{"compound": "bulk solid phase of SnO2", "space_group": "P42/mnm", "system": "etch reaction SnO2(s) + 4 CH3OH(g) → Sn(OCH3)4(g) + 2 H2O(g)", "method": "HSE06-D3(BJ)//r²SCAN+rVV10", "remark": "only r2SCAN+rVV10 has a lab check's verdict", "overall energy of reaction per atom etched [eV]": 2.16}
{"compound": "cyclo-CCCH2CHCCCHCH2 adsorbed on Ir(211)", "method": "rev-vdW-DF2", "remark": "this method missed its lab check", "formation energy ΔEf with respect to gaseous CH4 and H2 [eV]": 7.24}
{"compound": "N on O's site in amorphous In-Ga-Zn oxide (In:Ga:Zn = 1:1:4)", "system": "at an O site originally bonded to Zn at 1.90 Å, Zn at 1.91 Å, In at 2.07 Å, Fermi level at the conduction band minimum, against ½N2 and ½O2", "method": "HSE06 (relaxed in HSE06)", "remark": "a learned potential made the glass; not checked against measurements, and a related check on crystals missed; one site in one model; may include the glass's own relaxation", "formation energy of the defect in the 0 charge state [eV]": 4.43, "formation energy of the defect in the -1 charge state [eV]": 3.68}
{"compound": "bare (001) surface of C54-TiSi2", "system": "C atom (in C2H6Ga; bonded to 3 H and Ga, and to Ti of the surface; one of 2 alike) of reacted GaMe3 (split into C2H6Ga (on Si and Ti) and CH3 (on Si and Ti)), surface concentration Γ = 0.64 nm⁻²", "method": "PBEsol ΔSCF on r²SCAN+rVV10 geometries", "remark": "its lab check passed, but had no case like this; the thin slab distorts; the surface is metastable, as it has a lower form; other products may be lower", "C 1s core-level binding energy relative to EF (calibrated against one experimental peak) [eV]": 284.50}
{"compound": "a single Mo adatom on one layer of pseudomorphic Au on W(110)", "method": "r²SCAN+rVV10", "remark": "not checked against measurements; the added element's arrangement is assumed", "lowest hopping diffusion barrier [eV]": 0.312, "Ea (exchange mechanism, adatom with surface atom) [eV]": 0.597}
{"compound": "cubic SrTiO3", "system": "silicon incorporated on the strontium sublattice", "method": "r²SCAN with HSE06 band edges", "remark": "the perfect host is probably unstable at 0 K; the host's gap is unsure", "(2+/0) charge transition level above the VBM [eV]": 3.18, "(2+/0) charge transition level below the CBM [eV]": 0.15}
{"compound": "Ga1 In1 O4 Zn1", "space_group": "P2/m", "system": "rhenium incorporated on the gallium sublattice, cation-ordered cell, M = 1 μB at charge +3, M = 2 μB at charge +2", "method": "hybrid DFT (HSE06)", "remark": "such barriers missed their lab check, and real ones can be far lower", "classical electron-capture energy barrier from the crossing of the configuration-coordinate curves, initial charge +3 [eV]": 0.16, "Marcus electron-capture barrier, q = +3 [eV]": 0.18, "non-radiative hole-capture barrier by Marcus theory, starting from charge state +2 [eV]": 0.01}
{"compound": "polar orthorhombic (Pca21) Hf0.5Zr0.5O2 with Al on 6.25% of the cation sites, Ce on 3.12% of the cation sites and compensating vacancies on 1.56% of the O sites", "system": "stress-free, one quasi-random Zr15Hf14Al2CeO63 cell", "method": "DFT (r2SCAN)", "remark": "not checked against measurements", "a [Å]": 5.266, "lattice parameter b [Å]": 5.044, "unit-cell dimension along the c axis [Å]": 5.065}
{"compound": "Al1 Hf1", "space_group": "Cmcm", "system": "complex of one Al atom on an Hf site and one Hf vacancy", "method": "DFT (r2SCAN)", "remark": "not checked against measurements; its lowest form is Al vacancy plus 2 × Al on Hf's site; a lower path may exist", "activation volume of migration along the c axis [Å³]": 7.1, "attempt frequency ν* along the c axis (Vineyard) [THz]": 1.5, "magnitude of the imaginary frequency at the saddle point along c [THz]": 1.6}
{"compound": "the gas-phase dissociative electron attachment e⁻ + PS2 → PS + S⁻", "method": "CCSD(T)//ωB97X-D3(BJ)", "remark": "not checked against measurements", "thermodynamic energy threshold E_thr at 0 K [eV]": 1.05}
{"compound": "P4 Rh6 Sc1", "space_group": "P-6", "system": "cell and coordinates from the r²SCAN meta-GGA", "method": "LAK", "mean Fermi velocity vF [×10⁵ m/s]": 2.68}
{"compound": "CFCCHC(CF2)O/θ-CuAl2(001) (Al-terminated)", "method": "rev-vdW-DF2", "remark": "this method missed its lab check", "reaction energy of formation from gaseous H2O, CH4, HF and H2 [eV]": 7.16}
{"compound": "one hydrogen atom adsorbed on the bare (001) face of β-phase Mo2N", "method": "transition-state theory on r²SCAN+rVV10 with rev-vdW-DF2's prefactor", "remark": "this method missed its lab check on barriers; the slab's magnetism may be an artefact", "per-path rate constant for hopping in the direction with the second-lowest barrier at 25 °C [s⁻¹]": 9e+07, "per-path rate constant for hopping in the direction with the second-lowest barrier at 100 °C [s⁻¹]": 1e+09, "per-path rate constant for hopping in the direction with the second-lowest barrier at 250 °C [s⁻¹]": 1.6e+10, "per-path rate constant for hopping in the direction with the second-lowest barrier at 400 °C [s⁻¹]": 7.5e+10}
{"compound": "coincidence interface of Si-terminated CoSi2(111) with Al-terminated α-Al2O3(0001)", "system": "7:4 surface unit cells, twist angle 19.1°, in-plane strain in Al2O3 of 4.5% and 4.5%", "method": "r²SCAN+rVV10", "remark": "the same calculation in r2SCAN missed its lab check; an idealized interface; the partner is strained, as a thick film wouldn't be", "interfacial adhesion energy [J m-2]": 1.05}
{"compound": "gas-phase dissociation GaCl2(OtBu) → GaCl2 + OtBu", "method": "ωB97M-V//ωB97X-D3(BJ)", "remark": "not checked against measurements", "bond dissociation energy D_0 [eV]": 3.72}
{"compound": "α-cristobalite SiO2(101) with 4.9 single silanols per nm²", "system": "C atom (in C3H9Al; bonded to 3 H and Al; C-Al 1.96 Å; one of 2 alike) of the adsorbed product of the step O-SiMe3* + Al2Me6 → O-Al2Me5* + SiMe4 (earlier: SiMe3(NMe2) binds at O-H and loses NMe2 as HNMe2), coverage 0.61 per nm²", "method": "r²SCAN+rVV10", "remark": "the product may have lower forms", "min. C-H bond distance [Å]": 1.09, "longest C-H bond distance [Å]": 1.10, "height above the topmost non-hydrogen atom of the adsorbate-free surface [Å]": 3.0}
{"compound": "product adduct of the vapor-phase abstraction step VCl4 + H → VCl3 + HCl", "system": "S = 1", "method": "ωB97M-V//ωB97X-D3(BJ)", "remark": "not checked against measurements", "relative enthalpy ΔH at 298 K (isolated reactants taken as zero) [kJ mol⁻¹]": -227.5}
{"compound": "gaseous Rh(allyl)2", "system": "name: bis(allyl)rhodium", "method": "binary-encounter-Bethe (BEB) theory on Hartree-Fock orbitals with an ωB97M-V threshold", "remark": "not checked against measurements; its ionization threshold is unsure; Hartree-Fock's electronic state may differ from DFT's", "total ionization cross section at an incident electron energy of 8 eV [Å²]": 0.0868, "total ionization cross section at an incident electron energy of 10 eV [Å²]": 0.580, "total ionization cross section at an incident electron energy of 12 eV [Å²]": 1.51, "total ionization cross section at an incident electron energy of 15 eV [Å²]": 3.57, "total ionization cross section at an incident electron energy of 20 eV [Å²]": 7.72, "total ionization cross section at an incident electron energy of 30 eV [Å²]": 13.9}
{"compound": "amorphous 5:1:6 indium-gallium-zinc oxide", "system": "O atom (neighbours In at 2.09 Å (which has 5 O), In at 2.15 Å (6 O), In at 2.36 Å (5 O), In at 2.41 Å (5 O); 3.05 Å from the defect) at an O vacancy (charge +1; the missing O was bonded to 2 In and 2 Zn; nearest metals In at 2.0 Å, Zn at 2.0 Å, In at 2.5 Å, Zn at 2.7 Å and Zn at 3.1 Å)", "method": "LAK on r²SCAN geometries", "remark": "a learned potential made the glass; it may ionize in a larger cell; this form is never the stable one in HSE06", "atomic s spin population ρs in the PAW sphere [electrons]": 0.010, "l = 1 projected spin population in the atom's PAW augmentation sphere [electrons]": 0.036}
{"compound": "gaseous Bi(OH)3", "system": "name: trihydroxobismuth", "method": "ωB97X-D3(BJ)", "Bi–O distance (center to ligand) [Å]": 2.049, "O-Bi-O bond angle [degrees]": 95}
{"compound": "bare (110)-oriented molybdenum surface", "system": "surface Mo atom (bonded to 10 Mo, and to C and Al of the adsorbate; 0.1 Å above the adsorbate-free surface's top heavy atom) beside the adsorbed product of the step AlMe* → Al* + Me* (earlier: AlMe3 monomer dissociates at its bond to Me, then the fragment gives Me to the face), surface concentration Γ = 0.89 nm⁻²", "method": "PBEsol ΔSCF on r²SCAN+rVV10 geometries", "remark": "its lab check passed, but had no case like this; the product may have lower forms", "Mo 3d5/2 core-level binding energy relative to EF (calibrated against one experimental peak) [eV]": 227.82, "Mo 3d5/2 chemical shift referenced to the substrate's own Mo 3d5/2 line [eV]": -0.07}
{"compound": "SiClI2 surface species on a NiSi2(111) slab with silicon termination", "method": "rev-vdW-DF2", "shortest Si(adsorbate)–Si(surface) bond length [Å]": 2.36, "adsorbate Cl–Si bond length [Å]": 2.08, "adsorbate Si–I bond length [Å]": 2.48}
{"compound": "splitting of a free RuI4 molecule into neutral RuI3 and I fragments", "method": "B2GP-PLYP-D3(BJ)//ωB97X-D3(BJ)", "remark": "not checked against measurements; includes a large, rough spin-orbit shift", "bond dissociation energy D_0 [eV]": 2.40}
{"compound": "the gas-phase reaction CH3CH(CH3)NHCCH → CH3CHCH2 + CHCNH2", "method": "transition-state theory on ωB97M(2)//PBE0-D3(BJ) with Lindemann falloff", "remark": "the same calculation in ωB97M-V missed its lab check on main-group rates", "log10(k/s⁻¹) at 300 °C and 100 Pa N2": -12.7}
{"compound": "the aqueous cleavage of the Si-N bond of Si(NH2)3-NHSiH3 (a cluster model of silicon nitride) by F⁻ with NH4⁺", "system": "3 further explicit waters, etchant at 1 mol/L, its parts already together, associative path", "method": "ωB97M-V/C-PCM//B3LYP-D4", "remark": "this method missed its lab check", "ΔGRC relative to isolated reactants (T = 25 °C) [kJ mol⁻¹]": 33.1, "ΔG‡(TS1) vs. separated reactants (Si–F formation, 25 °C) [kJ mol⁻¹]": 60.7, "free energy of intermediate 1 (adduct) at 25 °C with respect to the separated reactants [kJ mol⁻¹]": 39.6, "relative free energy of the second transition structure (H transfer) at 25 °C, with the sum of the isolated reactants set to zero [kJ mol⁻¹]": 58.2, "relative Gibbs energy of the adduct INT2 (25 °C, separated reactants as zero) [kJ mol⁻¹]": 32.5, "G_rel of the product complex (25 °C, reference: infinitely separated reactants) [kJ mol⁻¹]": -39.1}
{"compound": "otherwise H-terminated Ge(110)", "system": "reaction Br* + H* → HBr(g) (recombinative desorption) at two bonded surface atoms (Ge-Br and Ge-H), slab model with a 1.36 nm² lateral cell", "method": "HSE06-D3(BJ)//r²SCAN+rVV10 with a ωB97M-V cluster correction", "remark": "r2SCAN+rVV10 missed its lab check on barriers", "ΔE‡ [eV]": 2.15, "backward barrier from the adsorbed products [eV]": 0.15, "ΔE‡_overall, largest rise from any state to a subsequent one, desorption step included [eV]": 2.38}
{"compound": "gas-phase reaction Si5H12 + HF → Si(SiH3)3F + SiH4", "method": "PBE0-D3(BJ)", "remark": "not checked against measurements; the barrier from the reactants' complex may be much higher", "apparent enthalpy barrier of the single step at 298 K, relative to infinitely separated reactants [kJ mol⁻¹]": 157.9, "Eyring activation entropy of one step at 298 K and 1 bar, with separated reactants as reference [J/(mol K)]": -128}
{"compound": "Sb/1H-WS2 free-standing monolayer with two adjacent top-face S monovacancies (one Sb atom)", "system": "as adsorbed, incident from above", "method": "r²SCAN+rVV10", "remark": "this method missed its lab check", "z (mid-plane of the sheet = 0) [Å]": 2.08}
{"compound": "threefold-coordinated Si with two O and one Si neighbours and an unpaired dangling bond, near the SiO2/Si(001) interface (model 2)", "system": "0.9 Å into the amorphous SiO2 from interface 1, total charge 0, reaction: Si-H + HF → Si-F + H2", "method": "r²SCAN + harmonic transition-state theory", "remark": "one path at one site in one model; the reactants have a lower arrangement; only H's modes are counted; no tunnelling; not checked against measurements", "forward H/D kinetic isotope effect at 125 °C": 2.9, "forward H/D kinetic isotope effect at 400 °C": 2.1}
{"compound": "amorphous 3:1:1 indium-gallium-zinc oxide", "system": "In atom (with a share of the trapped electrons; neighbours O at 2.13, 2.14, 2.34 and 2.39 Å; nearest metal Ga at 2.68 Å; 1.66 Å from the defect) at an O vacancy (charge 0; the missing O was bonded to 1 In and 2 Ga; nearest metals Ga at 1.6 Å, In at 1.7 Å, Ga at 2.4 Å, Zn at 2.6 Å and In at 3.4 Å)", "method": "DFT (r2SCAN)", "remark": "a learned potential made the glass", "defect-induced increase in the s-electron population of the atom's sphere": 0.12}
{"compound": "monoclinic Ga2O3", "system": "selenium incorporated on the oxygen sublattice, 3-coordinated O site shared by two Ga octahedra, 1×10²⁰ uncharged defects per cm³", "method": "HSE06 (partly with r²SCAN force constants) + T-matrix and Boltzmann transport", "remark": "the same calculation in r2SCAN missed its lab check; the longest shear waves are probably too slow", "mode-averaged phonon scattering rate at 1 THz due solely to defect-induced mass disorder [ns⁻¹]": 0.067}
{"compound": "O vacancy close to the interface between SiO2 and 4H-SiC(1-100)", "system": "3.2 Å into the amorphous SiO2 from interface 2, at a site bonded to 2 Si, Fermi level at the VBM of 4H-SiC, against O2 molecules", "method": "hybrid DFT (HSE06)", "remark": "one site in one model; not converged with the cell's size; not checked against measurements", "formation energy, charge state +2 [eV]": 5.98}